Task: estimate the DFT (r2SCAN) result for Lu2Fe3Al (space group R-3m).
Answer: mass density 9.18 g cm⁻³, E_hull (compound itself excluded from the hull) 3 meV/atom, cohesive energy per atom 4.57 eV/atom and total DOS at the Fermi energy 0.66 per eV per atom